First-principles data

1. Ca₂MgBiN in P4/mmm: r²SCAN volume per atom 21.2 A^3/atom
2. La2Pd2Cu15 in R-3m: r²SCAN Drude plasma frequency 3.55 eV, vF,rms 4.74 ×10⁵ m/s, ρλ 19.7 ×10⁻¹⁶ Ω m², lowest plasma frequency ωp 3.14 eV, max. plasma freq. 4.25 eV, product of bulk resistivity and mean free path (ρ0λ) along the optimal axis 14.6 ×10⁻¹⁶ Ω m²
3. ditantalum carbide in Pbcn: r²SCAN unscreened Drude plasma frequency ħω_p 2.85 eV, lowest bare plasma energy over all polarisations 2.45 eV, lowest plasmon frequency 22.75 eV, solar absorptivity of the opaque material 46 %, fraction of daylight transmitted by a 10-nm-thick film 24 %, width of the hyperbolic frequency range 0.00 eV
4. CaNi4AsP2 in P4/mmm: r²SCAN Vzz at the Ca nucleus -0.72 ×10²¹ V/m², EFG asymmetry parameter η at the Ca site 0.00, unsigned quadrupole coupling constant (QCC) of Ca 0.708 MHz, highest NQR transition frequency for Ca 0.152 MHz, Vzz at the Ni nucleus -3.05 ×10²¹ V/m², EFG asymmetry parameter η at the Ni site 0.42
5. Nb₂PdSe₂S₄ in C2/m: r²SCAN+rVV10 density of states at the Fermi energy 0.16 per eV per atom
6. SrCaCd₂F₈ in I4̄m2: HSE06 calculated band gap Eg 6.48 eV
7. KPbGaTe3 in Cmcm: r²SCAN+rVV10 avg. Bader vol. (K) 23.0 Å³, avg. Bader vol. (Pb) 26.4 Å³, avg. Bader vol. (Ga) 18.1 Å³, avg. Bader vol. (Te) 46.7 Å³
8. TiFeRuIr in F4̄3m: r²SCAN volume per atom 14.0 A^3/atom
9. gadolinium orthoaluminate in R3̄c: r²SCAN Vzz at the Gd nucleus 13.9 ×10²¹ V/m², EFG asymmetry parameter η at the Gd site 0.00, unsigned quadrupole coupling constant (QCC) of Gd 427 MHz, highest NQR transition frequency for Gd 214 MHz, Vzz at the Al nucleus 0.28 ×10²¹ V/m², EFG asymmetry parameter η at the Al site 0.00
10. Sr₃CaMn₃TiO₁₂ in Pma2: r²SCAN+U heat of formation -2.75 eV per atom
11. Tl₂SrNb₂O₇ in C2/m: r²SCAN+rVV10 shifted to the HSE06 gap zero-frequency electronic refractive index 2.31, high-frequency dielectric constant ε∞ 5.33, n at 589 nm 2.40, long-wavelength Δn 0.150, birefringence Δn at 589 nm 0.173, direct absorption onset at α = 1 μm⁻¹ 4.05 eV
12. CsS₂AtO₈ in C2/m: r²SCAN Cs 5p electron count per atom (filled states) 6.0, mean energy of the filled cesium 5p states measured from the valence band edge -5.58 eV, S 3p electron count per atom (filled states) 1.2, mean energy of the filled sulfur 3p states measured from the valence band edge -6.21 eV, At 6p electron count per atom (filled states) 3.2, mean energy of the filled astatine 6p states measured from the valence band edge -2.72 eV
13. BaLa₃Ag₄ in P4/mmm: r²SCAN Ba 5p electron count per atom (filled states) 5.9, barium 5p band centre (filled states only, Fermi level at zero) -14.00 eV, La 5d electron count per atom (filled states) 2.4, lanthanum 5d band centre (filled states only, Fermi level at zero) -1.64 eV, La 4f electron count per atom (filled states) 0.1, lanthanum 4f band centre (filled states only, Fermi level at zero) -1.48 eV
14. YSc₂S₄ in Cmcm: r²SCAN CIELAB lightness L* 46, redness (a*) -3, CIE 1976 b* coordinate -11, C* (CIELAB color) 11
15. Lu₂HgS₄ in Fd3̄m: r²SCAN Lu 5d electron count per atom (filled states) 1.8, Lu 4f electron count per atom (filled states) 14, mean energy of the filled lutetium 4f states measured from the valence band edge -3.79 eV, Hg 5d electron count per atom (filled states) 10, mean energy of the filled mercury 5d states measured from the valence band edge -6.20 eV, S 3p electron count per atom (filled states) 4.8
16. TlNdMo2O8 in P4/nnc: r²SCAN conduction-band effective mass 1.60 m₀
17. MgPt7Ge2Bi2 in I4/mmm: r²SCAN real part ε1 of the complex permittivity for 633 nm light -6.7, ε″(633 nm) 22
18. MnFe₃Pd₁₂ in P4/mmm: r²SCAN avg. Bader vol. (Mn) 10.9 Å³, avg. Bader vol. (Fe) 10.8 Å³, avg. Bader vol. (Pd) 15.7 Å³
19. Sc₆Rh₂Sn in Immm: r²SCAN ε2^inter(3 eV) 13, ε2^inter(5 eV) 8.6
20. Na₂TbTmSe₄ in P2/m: r²SCAN+rVV10 DOS effective mass md* of the conduction band 1.0 m₀, conduction band effective density of states Nc at 300 K 2.7e+19 per cm³, energy offset of the second conduction band from the first 0.02 eV, hole effective mass mp* 0.72 m₀, hole density-of-states effective mass 1.4 m₀, effective density of states at the valence band edge at 300 K 4.2e+19 per cm³
21. BaMnF4 in I4/mcm: r²SCAN+U nearest-neighbour bond length d(Mn–F) 2.05 Å, nearest-neighbour bond length d(Ba–F) 2.65 Å
22. BaSr₃Pt in I4mm: r²SCAN+rVV10 unscreened Drude plasma frequency ħω_p 1.55 eV, lowest bare plasma energy over all polarisations 1.47 eV, lowest plasmon frequency 7.12 eV, plasmonic quality factor −ε1/ε2 at 633 nm 0.70, solar absorptivity of the opaque material 42 %, fraction of daylight transmitted by a 10-nm-thick film 53 %
23. Y₆MgZn₂ in Immm: r²SCAN volume-normalised absorption cross-section of a small spherical particle in water over 400–700 nm 25 μm²/μm³, volume-normalised absorption cross-section of a small spherical particle in water over 700–1350 nm 5.6 μm²/μm³
24. Rb₂KTl₃Cl₆ in C2/m: r²SCAN+rVV10 energy offset between the first and second valence bands 0.00 eV
25. Cu₇Ag in C2/m: r²SCAN nearest-neighbour spacing d(Cu–Cu) 2.49 Å, nearest-neighbour bond length d(Cu–Ag) 2.59 Å
26. TlPd₂S₃ in P3̄m1: r²SCAN energy above the convex hull 0.0 meV atom⁻¹, atomisation energy per atom 3.65 eV per atom, crystal density 6.55 g/cm^3, ΔEf with SOC -0.434 eV per atom
27. La₃GaGe in Pmmn: r²SCAN Drude plasma frequency 2.00 eV, vF,rms 2.82 ×10⁵ m/s, ρλ 37.5 ×10⁻¹⁶ Ω m², lowest plasma frequency ωp 1.29 eV, max. plasma freq. 2.40 eV, product of bulk resistivity and mean free path (ρ0λ) along the optimal axis 27.4 ×10⁻¹⁶ Ω m²
28. C₇H₆Cl₃NO₃ in P2₁2₁2₁: r²SCAN+rVV10 C 2p electron count per atom (filled states) 2.4, mean energy of the filled carbon 2p states measured from the valence band edge -5.27 eV, H 1s electron count per atom (filled states) 0.7, mean energy of the filled hydrogen 1s states measured from the valence band edge -4.87 eV, O 2p electron count per atom (filled states) 4.5, mean energy of the filled oxygen 2p states measured from the valence band edge -3.52 eV
29. Nb2V3W in R-3m: r²SCAN resistivity × MFP, worst axis 24.8 ×10⁻¹⁶ Ω m²
30. CaAuIn₂ in Cmcm: r²SCAN DOS at the Fermi level (SOC included) 0.28 per eV per atom
31. BaRh₆Si₄ in P6̄m2: r²SCAN heat of formation -0.83 eV per atom
32. CaMnO(BO₃) in Pnma: r²SCAN+U Vzz at the Ca nucleus 3.05 ×10²¹ V/m², EFG asymmetry parameter η at the Ca site 0.24, unsigned quadrupole coupling constant (QCC) of Ca 3.01 MHz, highest NQR transition frequency for Ca 0.642 MHz, Vzz at the Mn nucleus -3.01 ×10²¹ V/m², EFG asymmetry parameter η at the Mn site 0.57